{"formula": "amorphous InGaZnO4 (cooled at 270 K/ps)", "case": "O atom (bonded to 1 In and 2 Ga at 1.84 to 2.13 Å), defect-free, quenched sample 3", "xc": "HSE06 on r2SCAN geometries", "remark": "such values missed their lab check; a learned potential made the glass", "¹⁷O quadrupole coupling constant (C_Q) [MHz]": 6.06}